DFT results

Y2Ti2O5S2 in I4/mmm
functional: DFT-PBE
volume: 15.0 Å³ per atom

cubic LiScAl2 intermetallic in F-43m
functional: DFT-PBE
computed band gap: 0.00 eV

cubic yttrium bismuthide (YBi) in Pm-3m
functional: DFT (r2SCAN)
volume: 29.3 Å³ per atom

orthorhombic tungsten cobalt phosphide (WCo5P3) in Amm2
functional: DFT (r2SCAN)
net moment: 0.41 μB per atom